DFT results

DFT (PBE) predicts that the (100) surface of CuSbS2 (Pmn21) (5.8 Å film) (remark: doubtful: it includes the strain energy of another functional's geometry) has a surface energy of 0.2 J/m2.
PW91 predicts that the (11-20) surface of In2GaPAs2 (P3m1) (8.3 Å film) (remark: doubtful: it includes the strain energy of another functional's geometry) has a surface energy of 0.5 J/m2.
SevenNet-l3i5 (machine-learned potential) gives the (100) surface plane of Ta$_{2}$Mo$_{2}$CN (No. 119) (4.3 Å thick film) a surface energy of 1.7 J/m2.
DFT (PBEsol) predicts that the (11$\bar{2}$0) surface plane of wurtzite HgSe (No. 186) (8.7 Å thick film) has a surface energy of 0.2 J/m2.